First-principles data

S in the Σ5 (001) twist grain boundary of FCC Rh, ground-state solute position, one solute per 0.72 nm² of boundary
functional: DFT-r2SCAN
shortest S-Rh distance from the solute: 2.23 Å
Bader charge of solute S: -0.32 e
atomic volume of the S solute (Voronoi): 14.0 Å^3

Rh-site S at the [1-10] symmetric tilt Σ3 (112) grain boundary in CsCl-type RhAl, ground-state solute position, one solute per 0.87 nm² of boundary
functional: DFT-r2SCAN
shortest S-Rh distance from the solute: 2.31 Å
shortest S-Al distance from the solute: 2.39 Å
Bader charge of solute S: -1.39 e
atomic volume of the S solute (Voronoi): 14.3 Å^3